Computed values

bare (1̄11) surface of monoclinic ZrO₂, surface Zr atom (bonded to 6 O, and to Cl of the adsorbate; 1.3 Å below the adsorbate-free surface's top heavy atom; one of 3 alike) beside intact adsorbed TiCl4, adsorbed at a surface density of 0.75 × 10¹⁴ per cm²
functional: HSE06 ΔSCF on r2SCAN+rVV10 geometries
remark: its lab check passed, but had no case like this; its calibration, in a metal, may not carry over; less sure for a transition metal in a compound
EB(Zr 3d5/2) (adsorbate-free surface E_vac = 0, calibrated to one experimental line): 186.86 eV

adsorbed atomic Cl on Al-terminated Al₃Ti(110) precovered with 8.6 × 10¹⁴ C atoms/cm², 1.4 nm² of surface per periodic cell
functional: rev-vdW-DF2
remark: this method missed its lab check on clean surfaces; the surface itself rearranges; the layer rearranges into a lower form than its reference; may include a further rebuilding of the surface
adsorption energy (negative values indicate binding): -4.54 eV
change in adsorption energy relative to the clean surface (positive = weaker binding): -0.84 eV

amorphous InGaZnO4 of low density (5.24 g/cm³), O atom (bonded to 2 In, 1 Ga and 1 Zn; 2.89 Å from the defect) at an O vacancy with one H 2.8 Å away (charge -1; as H on metal; the missing O was bonded to 2 Ga and 2 Zn; the metals nearest to the vacant site are Ga at 1.5 Å, Ga at 1.6 Å, Zn at 2.5 Å, Zn at 2.8 Å and Ga at 3.6 Å)
functional: HSE06 on r2SCAN geometries
remark: such values missed their lab check; a learned potential made the glass; metals trap two of the electrons, and in HSE06 such forms are almost never as stable as charge +1
C_Q(¹⁷O): -2.12 MHz

gaseous GeMeF, name: fluoro(methyl)germanium
functional: binary-encounter-Bethe (BEB) theory on G0W0 levels//ωB97X-D3(BJ)
remark: not checked against measurements
total EI cross section (10 eV): 0.105 Å²
total EI cross section (12 eV): 0.454 Å²
total EI cross section (15 eV): 1.08 Å²
total EI cross section (20 eV): 2.78 Å²
total EI cross section (30 eV): 5.20 Å²
total EI cross section (50 eV): 7.19 Å²

ferroelectric Pca2_1 Hf₀.₅Zr₀.₅O₂(001) film sandwiched between Mo(110) electrodes under short-circuit conditions, 8 cation planes thick, ordered alloy, bcc Mo strained to fit the film, abrupt single-domain model, polarization counted from cubic fluorite, with Sr in place of all the outermost cations and 1 O removed for each outermost cation at its top interface, polarized toward the top interface
functional: RPBE on r2SCAN+rVV10 geometries
remark: not checked against measurements; the film became distorted at an interface
out-of-plane electric field in the film (negative when opposite to the polarization): 4.0 MV/cm

AlN(0001) with every outermost Al singly capped (NH₂:NH₃ = 3:1), after adsorptive uptake of 2.0 HF nm⁻², reaction HF(g) → HF(surface, split or whole), simulation cell with a 1.00 nm² cross-section parallel to the surface
functional: rev-vdW-DF2//r2SCAN+rVV10
remark: not checked against measurements; the polar slab has an unscreened field
ΔEr averaged over coverage from 0 to this value: -1.76 eV
average ΔE of reaction over the coverage range from 1.0 per nm² to the present coverage: -1.72 eV

wurtzite gallium(III) nitride [P6₃mc, hexagonal], In-on-Ga substitution paired with the Be interstitial, charge +2, Cs symmetry, local vibrational mode: the 3rd highest of 5, in a phonon gap
functional: r2SCAN meta-GGA
remark: its lab check passed, but had no case like this
harmonic frequency ω: 488 1/cm

surface reaction Si₃H₈(ads) → SiH₃SiH₂SiH₂(ads) + H(ads) on Co/Si-terminated CoSi(100) initially covered with CH₂CHCH₂ at 3.4 per nm², 1.17 nm² of surface per periodic cell
functional: harmonic transition-state theory on r2SCAN+rVV10//rev-vdW-DF2
remark: the same calculation in rev-vdW-DF2 missed its lab check on clean surfaces' barriers; the layer rearranges into a higher form than its reference, and a lower one may exist; the slab's lower magnetic state isn't used
common logarithm of the reaction probability per surface collision from the gas phase at 300 °C, layer blocking not included: 0.0